Within MACE-MPA-0 (machine-learned potential), B7NP6 in R3m is found to have a lowest Γ-point phonon frequency excluding acoustic modes (imaginary reported as negative) of 91.30 cm⁻¹.
Cd3 S2 Te4 Zn3 in P3m1 was studied in GGA-PBEsol, where its lowest Γ-point phonon frequency excluding acoustic modes (imaginary reported as negative) equals 19.57 cm⁻¹.
C4H12Br6O4Ta2 in P-1 (at 1 GPa) was studied in r2SCAN+D3(BJ), where its lowest Γ-point phonon frequency excluding acoustic modes (imaginary reported as negative) equals 33.09 cm⁻¹.
Within PET-OMat-S (machine-learned potential), Co1 Cu1 Ru1 in Pmm2 is found to have a lowest Γ-point phonon frequency excluding acoustic modes (imaginary reported as negative) of 84.32 cm⁻¹.
Cr5 O12 Y3 in Ia-3d was studied in SevenNet-0 (machine-learned potential), where its lowest Γ-point phonon frequency excluding acoustic modes (imaginary reported as negative) equals 61.60 cm⁻¹.
Ag1 Co6 Ni1 in P4/mmm was studied in DFT-LDA, where its lowest Γ-point phonon frequency excluding acoustic modes (imaginary reported as negative) equals 114.4 cm⁻¹.
Within MACE-MPA-0 (machine-learned potential), Cu1 Hf1 Ni1 Sn4 Zr1 in Pmm2 is found to have a lowest Γ-point phonon frequency excluding acoustic modes (imaginary reported as negative) of 35.96 cm⁻¹.
Within PET-OMat-S (machine-learned potential), Al1 Au3 Pd3 Pt1 in C2/c is found to have a lowest Γ-point phonon frequency excluding acoustic modes (imaginary reported as negative) of 28.54 cm⁻¹.
Ir2 Ni1 Sn1 in P4/mmm was studied in SevenNet-0 (machine-learned potential), where its lowest Γ-point phonon frequency excluding acoustic modes (imaginary reported as negative) equals 64.15 cm⁻¹.
Bi1 Cd1 Sc1 in P4/nmm was studied in MACE-MPA-0 (machine-learned potential), where its lowest Γ-point phonon frequency excluding acoustic modes (imaginary reported as negative) equals 45.01 cm⁻¹.
PtAs in P63/mmc was studied in AM05, where its lowest Γ-point phonon frequency excluding acoustic modes (imaginary reported as negative) equals 47.12 cm⁻¹.
LiAlS2 in R3m was studied in DFT-LDA, where its lowest Γ-point phonon frequency excluding acoustic modes (imaginary reported as negative) equals 143.0 cm⁻¹.
Within MACE-MPA-0 (machine-learned potential), Co2 Cu1 Zr3 in P4/mmm is found to have a lowest Γ-point phonon frequency excluding acoustic modes (imaginary reported as negative) of 46.35 cm⁻¹.
CsKGe2Bi2 in P3m1 was studied in GGA-PBEsol, where its lowest Γ-point phonon frequency excluding acoustic modes (imaginary reported as negative) equals 28.37 cm⁻¹.
Within PET-OMat-S (machine-learned potential), Sr2YScCu4Zn4 in C2/m is found to have a lowest Γ-point phonon frequency excluding acoustic modes (imaginary reported as negative) of 53.11 cm⁻¹.
Au4 Lu1 O8 Y1 in I-4 was studied in SevenNet-l3i5 (machine-learned potential), where its lowest Γ-point phonon frequency excluding acoustic modes (imaginary reported as negative) equals 93.36 cm⁻¹.
RuIrCo in P3m1 was studied in PET-OMat-S (machine-learned potential), where its lowest Γ-point phonon frequency excluding acoustic modes (imaginary reported as negative) equals 65.34 cm⁻¹.
Ba1 Ca3 O6 Sr2 in C2 was studied in MACE-MPA-0 (machine-learned potential), where its lowest Γ-point phonon frequency excluding acoustic modes (imaginary reported as negative) equals -25.42 cm⁻¹.
Within rigid-ion Morse (force field), Ca2 O3 Zn1 in Immm is found to have a lowest Γ-point phonon frequency excluding acoustic modes (imaginary reported as negative) of -146.5 cm⁻¹.
Co4 Fe1 Ga3 in P4/mmm was studied in PET-OMat-S (machine-learned potential), where its lowest Γ-point phonon frequency excluding acoustic modes (imaginary reported as negative) equals 94.97 cm⁻¹.
Within PET-OMAD-S (machine-learned potential), Cu1 Ge3 Sr1 in I4mm is found to have a lowest Γ-point phonon frequency excluding acoustic modes (imaginary reported as negative) of 88.88 cm⁻¹.
MoCu2Al in P4/mmm was studied in PET-OMat-S (machine-learned potential), where its lowest Γ-point phonon frequency excluding acoustic modes (imaginary reported as negative) equals 151.4 cm⁻¹.
Within PET-OMAD-S (machine-learned potential), Mg2 S5 Se2 Sn5 in R3m is found to have a lowest Γ-point phonon frequency excluding acoustic modes (imaginary reported as negative) of 34.15 cm⁻¹.
Within HSE06+D3, F2 Xe1 in I4/mmm is found to have a lowest Γ-point phonon frequency excluding acoustic modes (imaginary reported as negative) of 101.3 cm⁻¹.